Simulation summary

Q: What does DFT-PBEsol give for ordered W$_{0.75}$Mo$_{0.25}$O$_{3}$ [I4mm] (+2.4% biaxial strain in the (001) plane) (remark: doubtful: the gap is so narrow that the bands may be inverted)?
A: The directionally averaged hole effective mass (harmonic mean) is 1.746 m_e.

Q: What does PET-OMAD-S (machine-learned potential) give for InN [F-43m]?
A: The Hill-averaged shear modulus G$_{H}$ is 51.68 GPa, the VRH Young's modulus is 136.9 GPa, the energy difference ΔE with respect to the wurtzite phase is 8.01 meV atom⁻¹, the VRH Poisson's ratio is 0.325, the empirical Vickers hardness estimate is 7.803 GPa and the longitudinal wave velocity of the polycrystalline aggregate is 5.383 km s⁻¹.
In the lab, InN (P63mc) shows a Vickers hardness of 11.2 GPa.

Task: estimate the DFT-PBEsol result for InGa$_{3}$Al$_{2}$N$_{6}$ [Cm] (+1% uniaxial strain along [010]).
Answer: a 11.80 Å, unit-cell parameter b 3.241 Å, length of lattice vector c 7.635 Å, crystal density 5.444 g/cc, average distance from each atom to its closest neighbor 1.934 Å and d$_{min}$(Al–first shell) 1.898 Å

Q: What does AM05 give for B2 AuCd?
A: The DOS within ~0.2 eV of E$_{F}$ is 0.246 states/eV per atom and the Fermi velocity averaged over the Fermi surface is 15.06 10⁵ m/s.

Q: What does DFT-r2SCAN give for Ga$_{2}$NBr [P$\bar{6}$m2]?
A: The effective mass of electrons is 0.86 m_e.

Task: estimate the DFT-HSE06 result for CrVSe$_{4}$ [Imma] (at 0.5 GPa).
Answer: largest local spin magnetic moment μ$_{spin}$ 2.932 μB

Q: What does DFT-r2SCAN give for GeOSe [P2$_{1}$3] (remark: doubtful)?
A: The DOS within ~0.4 eV of E$_{F}$ is 0.059 states/eV per atom.

Q: What does DFT (LDA) give for B$_{3}$N$_{2}$P [Cm]?
A: The directionally averaged hole effective mass (harmonic mean) is 0.654 m_e.

Q: What does DFT-PBEsol give for Ga$_{3}$AlN$_{2}$P$_{2}$ [P3m1] (-1% biaxial strain in the (11-20) plane)?
A: The calculated E$_{gap}$ is 0.00 eV.

Q: What does MACE-MPA-0 (machine-learned potential) give for TaSiC$_{2}$ [P3m1] (+2.25% biaxial strain in the (0001) plane, other dimensions held)?
A: The strain energy per atom is 15.32 meV atom⁻¹ and the mean in-plane normal stress in the tension-positive convention is 8.397 GPa.

Q: What does DFT-PBEsol give for ordered Mg$_{0.25}$Zn$_{0.75}$O [P3m1] (-3% uniaxial strain along [0001])?
A: The average volume per atom is 11.7 Å³ per atom.

Q: What does DFT (LDA) give for Mg7ZnO8 [Cmmm]?
A: The a is 5.898 Å, the unit-cell parameter b is 11.79 Å, the length of lattice vector c is 4.169 Å, the crystal density is 4.162 g/cc, the average distance from each atom to its closest neighbor is 2.078 Å and the d$_{min}$(O–first shell) is 2.073 Å.

Q: What does DFT-PBEsol give for Fe$_{3}$PtNi$_{4}$ [R$\bar{3}$m] (+0.75% biaxial strain in the (0001) plane)?
A: The total magnetic moment per atom is 1.35 μB per atom.

Task: estimate the PET-OMAD-S (machine-learned potential) result for alpha-zinc phosphide (+1.6% biaxial strain in the (001) plane).
Answer: strain energy per atom 2.879 meV atom⁻¹ and mean in-plane normal stress in the tension-positive convention 1.600 GPa

Q: What does DFT-PBE give for TiTaNbCo$_{9}$ [Amm2]?
A: The total magnetic moment per atom is 0.47 μB per atom.

Task: estimate the RPBE result for chalcopyrite magnesium silicon phosphide.
Answer: directionally averaged hole effective mass (harmonic mean) 0.354 m_e

Q: What does GFN1-xTB (tight binding) give for SnSi2Ge3 [P3m1] (+2% uniaxial strain along [0001])?
A: The strain energy per atom is 3.267 meV atom⁻¹ and the uniaxial tensile stress (negative in compression) is 2.082 GPa.

Task: estimate the DFT-PBE result for YMn6Ga6 [Immm].
Answer: a 5.160 Å, unit-cell parameter b 8.604 Å and length of lattice vector c 8.658 Å

Q: What does DFT (LDA) give for KAlSiO$_{4}$ [P31c] (-3% biaxial strain in the (0001) plane)?
A: The effective mass of electrons is 0.48 m_e.

Q: What does HSE06@PBE give for ordered AlP$_{0.8}$As$_{0.2}$ [I$\bar{4}$] (-2.4% uniaxial strain along [001])?
A: The calculated direct gap E$_{g}$,dir is 2.824 eV.

Q: What does MACE-MPA-0 (machine-learned potential) give for ordered GeS$_{0.5}$Se$_{0.5}$ [R$\bar{3}$m]?
A: The average volume per atom is 21.4 Å³ per atom.

Task: estimate the HSE06@PBE result for alpha-zinc thioaluminate (+0.8% uniaxial strain along [110]).
Answer: calculated E$_{gap}$ 3.35 eV
Experimentally, unstrained ZnAl2S4 (spinel, Fd-3m) has a band gap of 3.42 eV.

Task: estimate the DFT-PBE result for ordered HgS$_{0.5}$Te$_{0.5}$ [R$\bar{3}$m].
Answer: average volume per atom 24.3 Å³ per atom

Q: What does DFT (LDA) give for ordered W$_{0.5}$Mo$_{0.5}$Se$_{2}$ [P$\bar{6}$m2] (-1.2% biaxial strain in the (0001) plane)?
A: The average volume per atom is 19.3 Å³ per atom.